Within r2SCAN+rVV10, perovskite CaSnO3(010)/CaTiO3(010) is found to have a work of separation of 3.11 J/m², a shortest distance across of 1.95 Å and an interface dipole of -2.35 eV.